First-principles data

As4 Ga5 P1 in I-4
functional: HISS
remark: without LO-TO splitting
maximum zone-center phonon frequency (no LO-TO splitting): 372 cm^-1

Be4Te3Se in Amm2, +2% biaxial strain in the (010) plane
functional: GFN1-xTB (tight binding)
remark: without LO-TO splitting
maximum zone-center phonon frequency (no LO-TO splitting): 681 cm^-1

Ag3 Al2 Ga1 Li3 Sc3 in Imm2, -1% (001) biaxial strain
functional: PET-MAD-S 1.6 (machine-learned potential)
remark: without LO-TO splitting
maximum zone-center phonon frequency (no LO-TO splitting): 390 cm^-1

Hf1 Zn3 in Pm-3m
functional: DFT (PBEsol)
remark: without LO-TO splitting
maximum zone-center phonon frequency (no LO-TO splitting): 195 cm^-1

InHCl in I4/mmm, at 6 GPa
functional: PET-OMAD-S (machine-learned potential)
remark: without LO-TO splitting
maximum zone-center phonon frequency (no LO-TO splitting): 4008 cm^-1

Ag1 Co2 Zr2 in Immm
functional: DFT (PBEsol)
remark: without LO-TO splitting
maximum zone-center phonon frequency (no LO-TO splitting): 280 cm^-1

GaAl4N2As3 in I-4m2, on the lattice of GaAl4N2P3
functional: PET-OMat-S (machine-learned potential)
remark: without LO-TO splitting
maximum zone-center phonon frequency (no LO-TO splitting): 556 cm^-1

CrAs2 in P-6m2
functional: DFT (PBEsol)
remark: without LO-TO splitting
maximum zone-center phonon frequency (no LO-TO splitting): 350 cm^-1

Al1 Ga3 N3 P1 in Pm, under uniaxial strain of -0.8% in the [100] direction
functional: SevenNet-0 (machine-learned potential)
remark: without LO-TO splitting
maximum zone-center phonon frequency (no LO-TO splitting): 527 cm^-1

Ba2MgIn3 in Cm, +1.5% biaxial strain in the (001) plane
functional: SevenNet-l3i5 (machine-learned potential)
remark: without LO-TO splitting
maximum zone-center phonon frequency (no LO-TO splitting): 182 cm^-1

Al1 Ir1 Mg1 Zr1 in F-43m
functional: DFT (PBEsol)
remark: without LO-TO splitting
maximum zone-center phonon frequency (no LO-TO splitting): 337 cm^-1

Ag1 Ni1 Pt1 Ta1 in I-4m2
functional: DFT (PBEsol)
remark: without LO-TO splitting
maximum zone-center phonon frequency (no LO-TO splitting): 218 cm^-1